rhombohedral Ru<sub>3</sub>BiO<sub>6</sub> (space group R3) by r²SCAN -> density of states within about 0.4 eV of the Fermi energy 0.635 states/eV per atom
HfZrCS (space group P-3m1), Br substituting for S, 1 in 8 by HSE06 -> density of states within about 0.4 eV of the Fermi energy 0.213 states/eV per atom
cubic SnSc<sub>3</sub> (space group Pm-3m) by SCAN -> density of states within about 0.4 eV of the Fermi energy 1.544 states/eV per atom
CaZn4Al2 (space group I4/mmm), neutral Zn vacancy, 28-atom cell by HSE03 -> density of states within about 0.4 eV of the Fermi energy 0.311 states/eV per atom
A15 CoV<sub>3</sub> by r²SCAN -> density of states within about 0.4 eV of the Fermi energy 0.935 states/eV per atom
monoclinic In<sub>5</sub>CuPd<sub>6</sub> (space group C2/m), neutral Cu<sub>In</sub> defect (site 3 of 3), calculated in a cell of 24 atoms by BEEF-vdW -> density of states within about 0.4 eV of the Fermi energy 0.379 states/eV per atom
tetragonal Ag<sub>6</sub>BaP<sub>2</sub> (space group P4/mmm) by HSE06 -> density of states within about 0.4 eV of the Fermi energy 0.186 states/eV per atom
D019 SnTi<sub>3</sub>, As<sub>Sn</sub> defect, on 1 of 6 sublattice sites by HSE06 -> density of states within about 0.4 eV of the Fermi energy 0.770 states/eV per atom
monoclinic Al<sub>5</sub>Mo (space group C2/c), Sr<sub>Mo</sub> defect, on 1 of 6 sublattice sites by r²SCAN -> density of states within about 0.4 eV of the Fermi energy 0.290 states/eV per atom
orthorhombic Ta<sub>5</sub>Si<sub>3</sub> (space group Fmmm) by r²SCAN+SOC -> density of states within about 0.4 eV of the Fermi energy 0.342 states/eV per atom
trigonal RhZr<sub>6</sub>Sb<sub>2</sub> (space group P31m), neutral H<sub>i</sub> defect, calculated in a cell of 27 atoms by HSE06 -> density of states within about 0.4 eV of the Fermi energy 0.522 states/eV per atom
orthorhombic AlPd<sub>2</sub>Pt (space group Fmmm), Pb<sub>Al</sub> defect, on 1 of 8 sublattice sites by r²SCAN+rVV10 -> density of states within about 0.4 eV of the Fermi energy 0.533 states/eV per atom